First-principles data

* amorphous Ga-Zn oxide (Ga:Zn = 1:1), O atom (bonded to 2 Ga and 2 Zn; to 2 Ga and 1 Zn without the defect; 2.59 Å from the defect) at interstitial H (charge -1; as H on metal; nearest metals Ga at 1.6 Å, Zn at 2.2 Å, Ga at 2.5 Å, Zn at 2.9 Å and Zn at 3.0 Å): r2SCAN (remark: not checked against measurements; a learned potential made the glass; usually not the lowest form at this charge; without the cell's charged background, about 0.2 eV higher per unit of positive charge; with the core hole its sign may differ) O 1s BE shift (initial state only) vs. mean O BE of the defect-free film -0.44 eV, initial-state chemical shift of the O 1s XPS binding energy from the same atom's defect-free value -0.24 eV